Calculated properties

PBEsol run on Se (elemental selenium) (Cmcm) finished: unit-cell edge length a = 12.27 angstrom, b lattice parameter = 3.837 angstrom, c lattice constant = 5.575 angstrom, mass density = 5.994 g/cm3, average nearest-neighbor distance = 2.597 angstrom, shortest nearest-neighbor distance = 2.597 angstrom; vs expt.: Se (P3121): density = 4.82 g/cm³ (298 K)